First-principles data

When CoNbO4 (I41md) is calculated with r2SCAN+rVV10, the magnetization M is 0.00 μ_B/atom. When CaFe5As3 (P21/m) is calculated with r2SCAN, the magnetization M is 0.40 μ_B/atom. When Mo3Ge (P42/nbc) is calculated with r2SCAN, the magnetization M is 0.00 μ_B/atom. We ran r2SCANh on BiZn16Al15O16N16 (Cm) and found that its magnetization M is 0.00 μ_B/atom. When YScSe2 (R3m) is calculated with r2SCANh, the magnetization M is 0.00 μ_B/atom. We ran r2SCAN+rVV10 on La3AlSn3 (C2/m) (remark: the magnetic order is undecided) and found that its magnetization M is 0.07 μ_B/atom. When Ni16ScTi7O32 (P-43m) is calculated with HSE06 (remark: the magnetic order is undecided), the magnetization M is 0.02 μ_B/atom. We ran r2SCAN+rVV10 on BaPbO3 (Pnma) and found that its magnetization M is 0.00 μ_B/atom. We ran r2SCAN+rVV10 on Ba3Ti2O7 (I4/mmm) and found that its magnetization M is 0.00 μ_B/atom. When TbPdTl (P-62m) is calculated with BEEF-vdW (remark: 4f moments left out), the magnetization M is 0.00 μ_B/atom. When GdBN2 (R-3c) is calculated with r2SCAN+rVV10 (remark: the magnetic order is undecided), the magnetization M is 0.58 μ_B/atom. We ran r2SCAN on Hf3Nb2As3 (P63/mcm) and found that its magnetization M is 0.00 μ_B/atom. We ran r2SCAN+rVV10 on tetradymite (Bi2Te2S) and found that its magnetization M is 0.00 μ_B/atom. When Rh3Al4 (R-3m) is calculated with r2SCAN, the magnetization M is 0.00 μ_B/atom. We ran r2SCAN on SrGa2Ge2O8 (C2/c) and found that its magnetization M is 0.00 μ_B/atom. When Sr23NiNb4O32 (P1) is calculated with r2SCAN (remark: the magnetic order is undecided), the magnetization M is 0.03 μ_B/atom.